Ca4AuAg2 (space group R-3m, #166), neutral V_Ag, 28-atom simulation cell, with respect to the elemental phases | DFT-PBEsol | defect formation enthalpy ΔHf: 0.72 eV
FePSe (space group P21/c), neutral Fe vacancy, 48-atom cell, from the pure elements | hybrid DFT (HSE06) | defect formation enthalpy ΔHf: 2.56 eV
MgZr2Pt (space group P4mm, #99) | EAM (force field) (remark: without LO-TO splitting) | top zone-centre optical mode: 289 cm^-1
K3LaBr6 (space group R-3), (11-20) surface, 16.5 Å film | DFT (r2SCAN) | specific surface energy: 0.22 J/m²
La2Pd3InSi4 (space group P-4m2), neutral Pd-on-La antisite, 30-atom cell | DFT (r2SCAN) | mean outward displacement of first-shell atoms from the defect site: -0.006 Å | largest atomic shift in the host crystal: 0.176 Å
MgRu2Al3 (space group P4/mmm, #123) | DFT-PBEsol | K0: 123 GPa
InGa2Al2P5 (space group I-4m2), (100) surface, 3.9 Å film | DFT-PBEsol | ionization potential (IP): 5.48 eV
HfSn2S3Se3, neutral Sn_Se (next to 2 Hf and 1 Sn) in a sheet, calculated in a cell of 27 atoms | DFT (r2SCAN) (remark: doubtful) | electron affinity (EA): 5.35 eV